Calculated properties

Within PET-OMAD-S (machine-learned potential), a rhombohedral Ga4AlN2P3(11-20) slab (#160) (7.2 Å film) is found to have a surface energy γ of 0.60 J m-2.
Within HSE12s, the (0001) surface of Pt6Ga8Si (R-3) (10.5 Å film) (remark: doubtful: it includes the strain energy of another functional's geometry) is found to have a surface energy γ of 1.23 J m-2.